{"formula": "Mg₂MoWN₄", "sg": "No. 12", "xc": "OFR2", "remark": "doubtful: it includes the strain energy of another functional's geometry", "mixing energy relative to MgMoN₂ and MgWN₂ in the P63/mmc structure [meV per atom]": -3.095}
{"formula": "Mg₄Mo₃WN₈", "sg": "No. 44", "xc": "OFR2", "remark": "doubtful: it includes the strain energy of another functional's geometry", "mixing energy relative to MgMoN₂ and MgWN₂ in the P63/mmc structure [meV per atom]": -1.532}